DFT results

HSE06 on r2SCAN+rVV10 geometries run on unsupported 8-cation-layer (110) slab cleaved from ferroelectric o-HfO₂ (Pca21), polar axis along c, clean surfaces (remark: not checked against measurements; the k-mesh can miss a band edge) finished: EA (bulk band edge, mean of both faces) = 0.74 eV
r2SCAN+rVV10 run on unsupported 8-cation-layer (101) slab cleaved from ferroelectric o-ZrO₂ (Pca21), polar along c, each face carrying 2 H₂O per 37 Å² cell, with 1 H⁺ fewer on the positive face and 1 more on the negative face (remark: not checked against measurements; sensitive to the arrangement of H; the k-mesh can miss a band edge) finished: electron affinity of the P+ face measured from the bulk E_C = 2.30 eV, electron affinity from the bulk CBM at the negative polar surface = 1.29 eV